Simulation summary

TmNi4Ge12 (Im-3) / PBE / atomic volume: 17.3 Å³/atom
Hf2TiS6 (P-3m1), +1.6% (0001) biaxial strain / HSE06 / calculated direct gap E_g,dir: 1.085 eV